r2SCAN run on tetragonal Cu8Ge(100) surface (space group I4/mmm, no. 139), 7.6 Å film finished: density of states within about 0.2 eV of the Fermi energy = 0.345 states/eV per atom
PBEsol run on monoclinic HfZr5N5(100) surface (space group C2/m, no. 12), 4.8 Å film finished: density of states within about 0.2 eV of the Fermi energy = 0.665 states/eV per atom
PBEsol run on Ti3SnC (space group P4/mbm) finished: density of states within about 0.2 eV of the Fermi energy = 0.941 states/eV per atom, polycrystalline shear modulus in the Voigt-Reuss-Hill approximation = 52.99 GPa, E_Hill = 143.4 GPa, single-crystal elastic constant C11 = 249.5 GPa, single-crystal elastic constant C12 = 107.1 GPa, single-crystal elastic constant C13 = 131.6 GPa
vdW-DF run on tetragonal WPtCu(100) surface (space group P4/nmm, no. 129), 6.9 Å film finished: density of states within about 0.2 eV of the Fermi energy = 0.647 states/eV per atom
PBEsol run on SrMgAg2Ga2, (10-10) slab, about 12 Å thick, with Au for the outermost Ag (remark: doubtful) finished: density of states within about 0.2 eV of the Fermi energy = 0.509 states/eV per atom
r2SCAN run on cubic Mg2RhAu(110) surface (space group Fm-3m, no. 225), 8.9 Å film finished: density of states within about 0.2 eV of the Fermi energy = 0.424 states/eV per atom
r²SCAN+D3(BJ)-ATM run on In4AsSb3 (space group C2/m), (010) surface, 4.2 Å film (remark: doubtful) finished: density of states within about 0.2 eV of the Fermi energy = 0.308 states/eV per atom
mBEEF run on rhombohedral Ca2Pd6Si(0001) surface (space group R-3m, no. 166), 15.1 Å film finished: density of states within about 0.2 eV of the Fermi energy = 0.331 states/eV per atom
LDA run on Y4ZnGa3 (space group Imm2), (010) surface, 10.7 Å film finished: density of states within about 0.2 eV of the Fermi energy = 1.121 states/eV per atom
BEEF-vdW run on monoclinic Zr6MoAg(100) surface (space group C2/m, no. 12), 9.3 Å film finished: density of states within about 0.2 eV of the Fermi energy = 1.083 states/eV per atom
PBEsol run on rhombohedral Np2NSb(11-20) surface (space group R-3m, no. 166), 8.3 Å film finished: density of states within about 0.2 eV of the Fermi energy = 2.818 states/eV per atom, near-EF spin polarization = 80.96 %
HISS run on tetragonal Fe3CoNi (space group P4mm, no. 99) finished: density of states within about 0.2 eV of the Fermi energy = 0.365 states/eV per atom, near-EF spin polarization = -47.22 %, maximum local spin moment = 3.172 μ_B
r2SCAN run on tetragonal Rh3Sn(100) surface (space group I4/mmm, no. 139), 4.0 Å film finished: density of states within about 0.2 eV of the Fermi energy = 1.505 states/eV per atom
PBEsol run on Ti6BP2 (space group P-62m), (10-10) surface, 16.9 Å film finished: density of states within about 0.2 eV of the Fermi energy = 0.799 states/eV per atom
PBEsol run on CsCl-type ScAg(110) surface, 9.6 Å film finished: density of states within about 0.2 eV of the Fermi energy = 1.094 states/eV per atom
PBEsol run on orthorhombic Ta2NbAsP2 (space group Amm2, no. 38) finished: density of states within about 0.2 eV of the Fermi energy = 0.172 states/eV per atom
HISS+SOC run on tetragonal CaPtAuAl2(100) surface (space group P4/nmm, no. 129), 4.3 Å film (remark: doubtful) finished: density of states within about 0.2 eV of the Fermi energy = 0.348 states/eV per atom
r2SCAN run on orthorhombic ordered Zr0.5Ti0.5Si(100) surface (space group Pmn21, no. 31), 7.4 Å film finished: density of states within about 0.2 eV of the Fermi energy = 0.544 states/eV per atom
AM05 run on SrLa2 (space group I4/mmm), (110) surface, 10.6 Å film finished: density of states within about 0.2 eV of the Fermi energy = 1.556 states/eV per atom
PBEsol run on VTaO4 (space group P21/c), (001) surface, 10.0 Å film finished: density of states within about 0.2 eV of the Fermi energy = 0.246 states/eV per atom, near-EF spin polarization = 99.95 %, maximum local spin moment = 1.609 μ_B
r²SCAN+SOC run on TiW3 (space group Immm) finished: density of states within about 0.2 eV of the Fermi energy = 0.725 states/eV per atom, mean Fermi speed = 4.156 10⁵ m/s
r²SCAN+SOC run on tetragonal Ca2LaAu2(101) surface (space group P4/mbm, no. 127), 7.6 Å film finished: density of states within about 0.2 eV of the Fermi energy = 0.838 states/eV per atom
r²SCAN+D3(BJ)-ATM+SOC run on monoclinic Nb2VC2 (space group C2/m, no. 12) finished: density of states within about 0.2 eV of the Fermi energy = 0.406 states/eV per atom
TM run on Mg3PdIn, (001) film, about 9 Å thick (on the ordered crystal's own axes), with Al for the outermost In (remark: doubtful) finished: density of states within about 0.2 eV of the Fermi energy = 0.551 states/eV per atom